DFT results

When Pd6InPo2 in I4mm is calculated with r2SCAN, the enthalpy of formation is -0.36 eV per atom.
When Ga2TiO5 in Cmcm is calculated with r2SCAN, the enthalpy of formation is -2.51 eV per atom.
We ran r2SCAN+rVV10 on Ca2Sb in I4/mmm and found that its enthalpy of formation is -1.07 eV per atom.
We ran PBE on LaRu in Pm-3m and found that its enthalpy of formation is -0.02 eV per atom.
We ran r2SCAN+rVV10 on ZnGaAsI in P-3m1 and found that its enthalpy of formation is -0.39 eV per atom.
We ran r2SCAN on Eu2BiO2 in I4/mmm and found that its enthalpy of formation is -2.42 eV per atom.
When RuRhP in Pnma is calculated with r2SCAN, the enthalpy of formation is -0.57 eV per atom.
When CsCuAu2S2 in C2/m is calculated with r2SCAN+rVV10, the enthalpy of formation is -0.55 eV per atom.
When Cs2Cu9Te2Se5 in I4mm is calculated with r2SCAN, the enthalpy of formation is -0.41 eV per atom.
When AcWN3 in R3c is calculated with r2SCAN, the enthalpy of formation is -1.20 eV per atom.
We ran PBE on Hf2Be2I in P-6m2 and found that its enthalpy of formation is -0.23 eV per atom.
We ran r2SCAN+rVV10 on ordered CuBr0.25Cl0.75 in P-43m and found that its enthalpy of formation is -0.51 eV per atom.